a vacuum-separated HfO2 (100) slab containing 8 cation planes and constructed from the tetragonal structure (space group P42/nmc) ((a, b, c) = (3.6, 3.6, 5.2) Å for indexing, 2:1 F-for-O exchange on both faces, 3 O replaced per face per 37 Å² cell) was studied in r²SCAN+rVV10 (remark: not checked against measurements; it may have no barrier to the lower form; only metastable; the k-mesh can miss a band edge), where its depth of the bulk conduction band minimum below the higher of the two surface vacuum levels equals 5.00 eV and its χ (bulk CBM, lower-E_vac side) equals 4.83 eV.
an antipolar Pbca ZrO2 (100) slab in vacuum (6 cation layers) (indexing cell 10.1 Å × 5.3 Å × 5.1 Å, H2O uptake of 4 per 27 Å² per side) was studied in one-shot HSE06 on r²SCAN+rVV10 orbitals and geometries (remark: not checked against measurements; some molecules are loosely bound and turn easily; sensitive to the arrangement of H; the k-mesh can miss a band edge), where its bulk-referenced electron affinity (average of the two surfaces) equals 3.12 eV.
a free-standing (-101) slab of monoclinic (P21/c) Hf0.5Zr0.5O2 with 10 cation layers (Hf planes alternating with Zr planes, no capping or adsorbates) was studied in r²SCAN+rVV10 (remark: not checked against measurements; the k-mesh can miss a band edge), where its bulk-referenced electron affinity (average of the two surfaces) equals 2.62 eV.